[scalar-relativistic r²SCAN] free pair of neutral sulfur and iodine atoms, best candidate found for the electronic ground state: E_HOMO at R = 0.25 Å = -2.95 eV, E_HOMO at R = 0.3 Å = -3.68 eV, E_HOMO at R = 0.35 Å = -2.27 eV, E_HOMO at R = 0.4 Å = -1.94 eV, E_HOMO at R = 0.45 Å = -2.14 eV, E_HOMO at R = 0.5 Å = -3.13 eV
[PBE0-D3(BJ)/SMD//B3LYP-D4] aqueous reaction with reactants HF and Si(OSiH₃)₄ and products SiF(OSiH₃)₃ and SiH₃(OH), 1 mol dm⁻³ in pure water, undissociated forms, no explicit solvent (remark: checked against only a few measurements; the continuum hydrates HF too weakly): Gibbs free energy of reaction at 25 °C = -21.9 kJ/mol
[one-shot HSE06 on r²SCAN+rVV10 orbitals and geometries] a free-standing (0001) film of 4 cation layers cut from hexagonal (P-3m1) La2O3, indexed on a 3.9 × 3.9 × 6.1 Å cell, 2×2 cell, with 5 H2O taken up on each face per 53 Å² cell (remark: the same calculation in r2SCAN+rVV10 missed its lab check; the film left that phase as it relaxed, and what it became depends on the search; the phase may yet survive in DFT): average adsorption energy E_ads per H₂O molecule, referenced to the clean slab (negative if favourable) = -1.094 eV
[r²SCAN+rVV10] 8-cation-layer α-Al₂O₃(0001) slab (corundum, R-3c) in vacuum, Miller indices referred to a 4.8 × 4.8 × 13.0 Å cell, NH substituted for O, 1 per 20 Å² surface cell on each side (remark: not checked against measurements): cation sublattice layer spacing L1–L2 (L1 at the surface, both faces averaged) = 1.718 angstrom, cation sublattice layer spacing L2–L3 (L1 at the surface, both faces averaged) = 2.217 angstrom, cation sublattice layer spacing L3–L4 (L1 at the surface, both faces averaged) = 2.179 angstrom, cation sublattice layer spacing L4–L5 (L1 at the surface, both faces averaged) = 2.151 angstrom
[r²SCAN+rVV10] polar orthorhombic ZrO₂ (space group Pca2_1) with 6.25% of the cations replaced by Lu and 6.25% by Nb, fully relaxed, one Zr₂₈Lu₂Nb₂O₆₄ SQS, uniform shift-across (SA) switching path through Pbcm, O passing through the cation planes (remark: not checked against measurements): ferroelectric switching energy barrier = 124.7 meV per formula unit, ΔE between final and initial polarization states, E_final − E_initial, with dopants kept on their original sites = 0.4 meV per formula unit, half of the polarisation reversal 2P_s along the c-axis = 66.4 μC/cm2
[r²SCAN+rVV10] a free-standing (-101) film of 8 cation layers cut from monoclinic (P21/c) HfO2, with 5 H2O taken up on each face per 35 Å² cell (remark: not checked against measurements): surface stress σs parallel to the 5.18 Å side of the cell (+ tensile, − compressive) = -0.10 N/m, surface stress ⊥ 5.18 Å cell edge (+ tensile, − compressive) = 1.53 N/m, absolute in-plane shear surface stress parallel to the 5.18 Å cell edge = 0.14 N/m
[rev-vdW-DF2] MoO adsorbed on Mo(110) already carrying 7.1 C adatoms per square nanometre, surface cell area 1.12 nm² (remark: the surface itself rearranges; the layer rearranges into a higher form than its reference, and a lower one may exist; the layer has a lower arrangement that the search missed; the search may have missed a lower arrangement of the layer; may include a further rebuilding of the surface): minimum Mo-Mo bond length between adsorbate and surface = 2.62 angstrom, shortest O-Mo distance (adsorbate O, surface Mo) = 2.01 angstrom, length of the Mo–O bond in the adsorbed state = 1.97 angstrom
[PBEsol on r²SCAN geometries] rhodium (Rh) (Fm-3m, #225), substitutional Ni impurity (Ni_Rh) (remark: not checked against measurements): Ni defect formation energy (reference: elemental bulk Ni) = 0.27 eV